DFT results

cubic Al3Sc (space group #221), free-standing 0.95 nm diameter [110] nanowire, 24 atoms per unit cell, composition Al18Sc6, T = 300 K, transport along the wire axis; RPBE on rescaled r2SCAN geometries (remark: not checked against measurements); ballistic conductance Gb with EF shifted by -0.2 eV 3.43 G₀; ballistic conductance Gb with EF shifted by -0.1 eV 5.69 G₀; ballistic conductance Gb with EF shifted by +0.1 eV 3.19 G₀; ballistic conductance Gb with EF shifted by +0.2 eV 4.27 G₀
SiO2(101) (α-cristobalite, 4.9 F/nm²), etch step (*O)3SiF + CF2(g) → (*O)2SiF-CF2-*O (CF2 inserting into the Si-O back bond), periodic slab with a lateral area of 1.63 nm²; RPBE//r2SCAN+rVV10 (remark: not checked against measurements); adsorption energy ΔE_ads of the unreacted species (more negative = more strongly bound) 0.07 eV; ΔE_rxn from isolated reactants to product 0.07 eV
two-atom system of uncharged Cr and Lu in free space, lab energies for Lu on stationary Cr, classical scattering off the repulsive wall of the lowest electronic state found; scalar-relativistic r2SCAN (remark: not checked against measurements); nuclear stopping power per unit atomic number density at 436 eV 594 eV Å²; nuclear stopping power per unit atomic number density at 1309 eV 1160 eV Å²; nuclear stopping power per unit atomic number density at 4365 eV 2260 eV Å²; nuclear stopping power per unit atomic number density at 13095 eV 3690 eV Å²
hydrolytic cleavage of the indium–phosphorus bond of the InP model compound In(OH)2(H2O)-PH2 by H2O in an aqueous medium, +4 explicit H2O, pure H2O, hydrolysis; ωB97M-V/SMD//B3LYP-D4 (remark: this method missed its lab check; no saddle was found, so a constrained structure stands in for it; includes the metal's uptake of water; the metal may hold too few waters); TS2 electronic energy (In-P bond breaks, vs. free reactants) 52.3 kJ mol⁻¹
zinc-blende-type AlN alloyed with Mg and Ti at cation fractions of 16.7% and 16.7%, respectively, 0 GPa, Al32Mg8Ti8N48 quasirandom supercell, single configuration; r2SCAN+rVV10; cell volume per cation 22.09 Å³
gas-phase reaction Al(CH3O)(CH3)2 → AlH(CH3)2 + HCHO; r2SCAN-D4//PBE0-D3(BJ) (remark: the same calculation in ωB97M-V missed its lab check); ΔHr(T = 298 K) 234.1 kJ mol⁻¹
gaseous Co(C2H4)2, name: bis(ethylene)cobalt; ωB97M-V without VV10//ωB97X-D3(BJ) (remark: spin-contaminated); μ 0.00 D
orthorhombic NiSi (space group #62), S trapped at a vacancy of Si; PBEsol on rescaled r2SCAN geometries (remark: not checked against measurements); base-10 logarithm of the number of vacancies per host atom needed to bind half of the sulfur atoms at 100 °C -58.2; base-10 logarithm of the number of vacancies per host atom needed to bind half of the sulfur atoms at 400 °C -32.4; base-10 logarithm of the number of vacancies per host atom needed to bind half of the sulfur atoms at 800 °C -20.5
amorphous indium-zinc oxide (1:1 In:Zn), In atom (bonded to 5 O; 3.46 Å from the defect) at an O vacancy (charge 0; the missing O was bonded to 3 In and 1 Zn; nearest metals Zn at 1.9 Å, In at 2.1 Å, In at 2.2 Å, In at 2.7 Å and Zn at 3.3 Å); r2SCAN (remark: not checked against measurements; a learned potential made the glass; the structure isn't a minimum in HSE06; it may ionize in a larger cell; with the core hole its sign may differ); In 1s binding energy shift without final-state effects, relative to the In average in the defect-free film 0.31 eV; In 1s binding energy shift in the initial-state approximation, relative to the same atom without the defect 0.00 eV
bare C54-TiSi2(001); r2SCAN+rVV10 (remark: the thin slab distorts; the surface is metastable, as it has a lower form); workfunction 3.8 eV
β-Si3N4, C-Hf pair (CSi–HfSi), charge +1, C1 symmetry, local vibrational mode: the highest of 3, mainly a stretch of N-C; HSE06 at r2SCAN's lattice; harmonic frequency ω 1386 1/cm
Al(CH2CHCH2)(C2H5)2 on Al/Rh-terminated RhAl(110); r2SCAN+rVV10//rev-vdW-DF2 (remark: the same calculation in rev-vdW-DF2 missed its lab check on binding energies); harmonic-oscillator adsorption free energy at 10 Pa, 200 °C -1.15 eV; harmonic-oscillator adsorption free energy at 10 Pa, 300 °C -0.83 eV; harmonic-oscillator adsorption free energy at 10 Pa, 400 °C -0.51 eV
amorphous In-Ga-Zn-O (In:Ga:Zn = 10:1:1), O atom (of a hydroxyl; neighbours In at 2.24 Å (which has 6 O), In at 2.32 Å (3 O), In at 2.38 Å (6 O); H at 0.984 Å; 0.98 Å from the defect) at interstitial H (charge -1; as a hydroxyl; nearest metals In at 2.4 Å, In at 2.5 Å, In at 2.6 Å, In at 2.9 Å and In at 3.1 Å); HSE06 on r2SCAN geometries (remark: such values missed their lab check; a learned potential made the glass; it may ionize in a larger cell; metals trap two of the electrons, and in HSE06 such forms are almost never as stable as charge +1); ¹⁷O QCC (C_Q) -5.20 MHz; electric field gradient asymmetry parameter 0.24
gas-phase protolysis Ru(C2H5)Cp(CO)2 + N2H4 → Ru(NH2NH)(C2H5)(CO)2 + CpH; ωB97M-V//ωB97X-D3(BJ) (remark: this method missed its lab check on transition metals' reaction enthalpies); ΔHr(T = 298 K) 145.2 kJ mol⁻¹; ΔG_rxn (100 °C, 1 bar) 139.7 kJ mol⁻¹; ΔG_rxn (200 °C, 1 bar) 138.0 kJ mol⁻¹; ΔG_rxn (300 °C, 1 bar) 136.3 kJ mol⁻¹; ΔG_rxn (400 °C, 1 bar) 134.5 kJ mol⁻¹
3C-SiC (space group F-43m) with 1.56% of the C atoms replaced by Ga (7.6×10²⁰ cm⁻³), periodic neutral impurities, r2SCAN lattice of the undoped host, spin-orbit coupling neglected; TASK on r2SCAN geometries (remark: not checked against measurements; one dopant per cell can't show mixed charge states); host-band free-carrier density normalised to the dopant density 0.00
heavily doped Ge (Fd-3m) with As substituting for 1.56% of the host atoms (6.8×10²⁰ cm⁻³), periodic array of neutral dopants, at the undoped r2SCAN lattice, conduction band edge taken at L; r2SCAN (remark: the same calculation in HSE06 missed its lab check); spin–orbit coupling (SOC) correction to the optical mass for rigid-band filling of the pure host to the same electron density 0.0 %